Calculations on ScLa2S3 in Immm, no. 71 with WC (remark: doubtful: it includes the strain energy of another functional's geometry) yield a mixing enthalpy with respect to Fm-3m LaS and Fm-3m ScS of 76.51 meV/atom.